We ran HSE06 ΔSCF on an O atom (bonded to 2 Al at 1.76 to 1.78 Å and 1 Ga at 2.22 Å; 4.6 Å from the defect's centre; 1.0 Å into the amorphous Al2O3 from the interface) at an O vacancy (charge 0; 0.8 Å into the β-Ga2O3 from the interface) in a stack of amorphous Al2O3 on β-Ga2O3(-201) (remark: atoms' shifts narrowly missed their lab check; one small model of the interface; the glass has partly ordered; includes this model's interface dipole) and found that its core-level O 1s binding-energy shift (relative to the mean line inside the β-Ga2O3 without the defect) is -0.19 eV.

When a phosphorus-on-oxygen substitution in beta-Ga2O3 (O site surrounded by 3 Ga atoms averaging 1.91 Å away, m_tot(q = +3) = 0 μB, m_tot(q = +2) = 1 μB, q = +3 not in its ground-state configuration) is calculated with DD-r2SCAN + one-dimensional multiphonon theory with HSE06 coupling (remark: it has rearranged away from the named sites; a lower electronic state was found; one charge is never the lowest (negative U); one vibration describes it poorly; from an extrapolated curve; near or past the s-wave limit, so it only shows fast capture; such values missed their lab check badly, and real capture can be far faster), the direct multiphonon capture cross-section at 300 K (electron capture at charge +3) is 5.4e-13 cm².

We ran PBEsol on r2SCAN geometries on vacancy-assisted iron migration in ZrB2 (P6/mmm, No. 191) (substitutional on the Zr site, paired with V_Zr) (remark: not checked against measurements; may not be converged with the cell's size) and found that its solute-vacancy binding energy (positive if they attract) is 0.05 eV.

We ran r2SCAN ΔSCF on HSE06 geometries on a Si atom (bonded to 4 O at 1.57 to 1.77 Å; 2.7 Å from the defect's centre; 5.1 Å into the amorphous SiO2 from the interface) at an O vacancy with added H (charge +3; 4.6 Å into the amorphous SiO2 from the interface) in a stack of model 2 of the amorphous SiO2/amorphous InGaZnO4 heterostructure (remark: atoms' shifts narrowly missed their lab check; one small model of the interface; includes a wider rearrangement of the stack; atoms move off their sites; the passivant doesn't stay bonded at the defect; the frozen core made Si's shifts 12% too large in test molecules) and found that its core-level Si 2p binding-energy shift (relative to the same atom without the defect) is 2.21 eV.

When gaseous MoCp(NH2) (name: amido(cyclopentadienyl)molybdenum) is calculated with G0W0@ωB97X-D3(BJ)//ωB97X-D3(BJ) (remark: not checked against measurements), the binding energy of occupied level 7 (counted from the highest, with levels of like energy grouped) is 9.6 eV, the binding energy of occupied level 8 (counted from the highest, with levels of like energy grouped) is 10.0 eV, the binding energy of occupied level 9 (counted from the highest, with levels of like energy grouped) is 12.1 eV, the binding energy of occupied level 10 (counted from the highest, with levels of like energy grouped) is 13.1 eV, the binding energy of occupied level 11 (counted from the highest, with levels of like energy grouped) is 13.7 eV and the binding energy of occupied level 12 (counted from the highest, with levels of like energy grouped) is 13.9 eV.

We ran HSE06 ΔSCF on an O atom (bonded to 2 Ga at 1.89 Å and 1 In at 2.15 Å; 4.5 Å from the defect's centre; 1.1 Å into the amorphous In3GaZn2O8 from the interface) at an O vacancy (charge +2; 1.1 Å into the amorphous In3GaZn2O8 from the interface) in a stack of amorphous Al2O3 film on amorphous In3GaZn2O8 (remark: atoms' shifts narrowly missed their lab check; one small model of the interface; includes a wider rearrangement of the stack; not converged with the cell's size) and found that its core-level O 1s binding-energy shift (relative to the mean line inside the amorphous In3GaZn2O8 without the defect) is 1.06 eV.

We ran optB88-vdW//rev-vdW-DF2 on HF* dissociation to F* + H* on F-precovered (8.9 nm⁻²) Si-terminated Mo3Si(110) (A = 1.35 nm²) (remark: not checked against measurements; the surface itself rearranges) and found that its reaction energy (each species adsorbed separately) is -0.42 eV.

When the reaction N2O* → NO* + N* on Mo(110) precovered with 2.9 (CH3)3CN per nm² (1.75 nm² cell) is calculated with harmonic transition-state theory on rev-vdW-DF2 (remark: this method missed its lab check on clean surfaces' barriers), the log10 of the backward rate constant in s⁻¹ (300 °C, per site at unit coverages) is -9.8 and the log10 of the reaction probability per collision from the gas (300 °C, if the layer doesn't block it) is 0.0.

When a lutetium-on-hafnium substitution neighboring a tin-on-hafnium substitution in monoclinic HfO2 (ground-state configuration in each charge state) is calculated with DD-r2SCAN (remark: not checked against measurements), the relaxation volume (charge +1, Fermi level at the valence band top) is 7.9 Å³ and the relaxation volume (charge +1, Fermi level at the conduction band bottom) is 9.2 Å³.

We ran PBEsol ΔSCF on r2SCAN+rVV10 geometries on a C atom (in C3H9O2Si; bonded to 3 H and Si) of the adsorbed product of the step O-H* + SiMe(OMe)3 → O-SiMe(OMe)2* + MeOH on (101) face of alpha-cristobalite SiO2 carrying 4.9 hydroxyls per square nanometre as single silanols (adsorbed at a surface density of 0.61 × 10¹⁴ per cm²) (remark: its lab check passed, but had no case like this; the product may have lower forms) and found that its core-level C 1s binding energy (from the vacuum level of the adsorbate-free surface, calibrated to one measured line) is 290.58 eV.

We ran ωB97M-V//ωB97X-D3(BJ) on gaseous P(NEtMe)2(OH) (name: bis(ethylmethylamino)(hydroxy)phosphine) and found that its change in the cation's energy on relaxing from the neutral's geometry is -0.70 eV.

When Se on O's site in monoclinic ZrO2 (P21/c) (charge +3, spin 1/2, on the O site with 3 Zr at a mean 2.09 Å, about C1 symmetry, nucleus: O with 1 Se at 1.90 Å and 3 Zr at 2.23 to 2.26 Å, 1.9 Å from the atom with the most spin) is calculated with PBEsol on HSE06 geometries (remark: this charge is never the stable one), the isotropic ¹⁷O hyperfine coupling a is -18.3 MHz, the axial ¹⁷O hyperfine coupling b (A∥ = a + 2b) is -13.5 MHz, the quadrupole coupling eQVzz/h of ¹⁷O is -5.65 MHz and the net spin on the atom (in its Voronoi cell) is 0.081 electrons.

We ran hybrid DFT (HSE06) on interstitial Ag in alpha-Al2O3 (R-3c) (in its lowest form at each charge) (remark: the supercell may bias an open shell's anisotropy; not checked against measurements) and found that its lowest principal value of the elastic dipole (positive if it expands the crystal) (charge +2, Fermi level at the valence band top) is 18.4 eV, its middle principal value of the elastic dipole (positive if it expands the crystal) (charge +2, Fermi level at the valence band top) is 21.8 eV and its highest principal value of the elastic dipole (positive if it expands the crystal) (charge +2, Fermi level at the valence band top) is 49.9 eV.

We ran ωB97M-V/C-PCM//B3LYP-D4 on the transformation of Si(CH3)2(CH2Cl)(OSiH3) plus H2O into Si(OH)(CH3)2(CH2Cl) plus SiH3(OH) under aqueous conditions (solutes in molecular (undissociated) form, 1 M in pure water, implicit solvation only) (remark: checked against only a few measurements) and found that its Gibbs energy of reaction at 25 °C is 7.9 kJ/mol.

When V_O near the interface of orthorhombic HfO2 with its (100) face on amorphous SiO2 (1.9 Å into the amorphous SiO2 from interface 1, total charge 0, reaction: Si-Si + H2O → Si-OH + H-Si) is calculated with r2SCAN+rVV10 (remark: one path at one site in one model; the bonds that change differ from those named; not checked against measurements), the energy of the initial state relative to the neutral site alone and H2O in the gas is -1.05 eV, the energy of the transition state relative to the neutral site alone and H2O in the gas is 1.16 eV and the energy of the final state relative to the neutral site alone and H2O in the gas is -0.54 eV.

We ran r2SCAN+rVV10//rev-vdW-DF2 on the decomposition of adsorbed Si(CH3)3(OC(CH3)(CHC(CH3)(O))) to adsorbed acetylacetonate and adsorbed Si(CH3)3 on Pt(111) (acac: acetylacetonate) (remark: the same calculation in rev-vdW-DF2 missed its lab check) and found that its activation barrier from the adsorbed reactant is 1.22 eV and its energy of the transition state relative to the gas-phase reactant is -1.10 eV.

When the aqueous [TeO(HO2)(OH)2]⁻ ion (seesaw, singlet, ligand bound by 1 O, protonated at O; ligand, in any protonation state: peroxide) is calculated with B3LYP-D4/C-PCM with no outer waters, the highest harmonic wavenumber is 3750 cm-1.

We ran r2SCAN+rVV10//rev-vdW-DF2 on CH3NCH2 on Al/Ru-terminated RuAl(110) (remark: the same calculation in rev-vdW-DF2 missed its lab check on binding energies; the slab's lower magnetic state isn't used) and found that its harmonic free energy of adsorption at 10 Pa (200 °C) is -0.83 eV, its harmonic free energy of adsorption at 10 Pa (300 °C) is -0.56 eV and its harmonic free energy of adsorption at 10 Pa (400 °C) is -0.28 eV.

We ran r2SCAN+rVV10 on the reaction AsH2C(CH3)3(g) → AsHC(CH3)3* + H* (dissociative adsorption; AsHC(CH3)3 goes to the In atom and H to the As atom) at a threefold atom at the trench's edge and the dimer atom that it bears (bare In and bare As) on clean InAs(001)-β2(2×4) (surface supercell of 2.96 nm²) and found that its As-In distance at the transition state (a bond that the reaction forms) is 2.65 Å, its H-As distance at the transition state (a bond that the reaction forms) is 1.86 Å, its As-H distance at the transition state (a bond that the reaction breaks) is 1.80 Å and its lower bound on the transition state's imaginary frequency is 703 cm-1.

When substitutional germanium neighboring substitutional tellurium in c-Si (charge +1, spin 1/2, about C3v symmetry, nucleus: Ge with 3 Si at 2.37 to 2.38 Å and 1 Te at 2.73 Å, part of the defect and with the most spin) is calculated with PBEsol on HSE06 geometries (remark: probably depends on the cell's size; sensitive to the k-mesh; rough, as it's sensitive to the k-mesh; the isotropic part lacks core polarization), the isotropic ⁷³Ge hyperfine coupling a is -0.80 MHz and the axial ⁷³Ge hyperfine coupling b (A∥ = a + 2b) is -3.60 MHz.

We ran LAK on r2SCAN geometries on a Ga atom (neighbours O at 1.85, 1.86, 1.88 and 1.88 Å; nearest metal Ga at 3.13 Å; 4.32 Å from the defect) at an O vacancy holding one H (charge 0; as H on metal; the missing O was bonded to 2 Ga and 2 Zn; nearest metals Zn at 1.9 Å, Ga at 2.0 Å, Zn at 2.4 Å, Ga at 2.4 Å and Zn at 3.4 Å) in Ga-Zn-O in the amorphous phase (Ga:Zn at. ratio 2:1) (remark: not checked against measurements; a learned potential made the glass; it may ionize in a larger cell; the isotropic part lacks core polarization; this form is never the stable one in HSE06) and found that its isotropic ⁶⁹Ga hyperfine coupling is 138 MHz, its principal ⁶⁹Ga hyperfine value (smallest in size) is 135 MHz, its principal ⁶⁹Ga hyperfine value (middle in size) is 135 MHz and its principal ⁶⁹Ga hyperfine value (largest in size) is 143 MHz.

We ran PBEsol (partly with r2SCAN force constants) + T-matrix on a sulfur-on-oxygen substitution in cassiterite (SnO2) (neutral charge state) (remark: not checked against measurements) and found that its lowest resonant phonon-scattering frequency (sharp or broad, from the scattering phase shifts) is 2.8 THz.

When the gas-phase protolysis TaH3Cp2 + CH3CH2OH → TaH2(CH3CH2O)Cp2 + H2 is calculated with transition-state theory with Eckart tunneling on r2SCAN-D4//ωB97X-D3(BJ) (remark: the same calculation in ωB97M-V missed its lab check on rates), the log10 of the rate constant in cm³ molecule⁻¹ s⁻¹ (100 °C, high-pressure limit) is -30.2, the log10 of the rate constant in cm³ molecule⁻¹ s⁻¹ (200 °C, high-pressure limit) is -26.9, the log10 of the rate constant in cm³ molecule⁻¹ s⁻¹ (300 °C, high-pressure limit) is -24.8 and the log10 of the rate constant in cm³ molecule⁻¹ s⁻¹ (400 °C, high-pressure limit) is -23.2.

When a surface Ta atom (bonded to 4 N, and to P of the adsorbate; 0.7 Å below the adsorbate-free surface's top heavy atom; one of 2 alike) beside reacted PCl3 (split into P (on N and Ta) and 3 × Cl (on Ta)) on clean, distorted cubic TaN(100) surface (adsorbed at a surface density of 0.65 × 10¹⁴ per cm²) is calculated with PBEsol ΔSCF on r2SCAN+rVV10 geometries (remark: its lab check passed, but had no case like this; the thin slab distorts; the surface is metastable, as it has a lower form; the slab is probably too thin, so it may be 0.4 eV off; its calibration, in a metal, may not carry over; other products may be lower), the core-level Ta 4f7/2 binding energy (from the Fermi level, calibrated to one measured line) is 23.31 eV.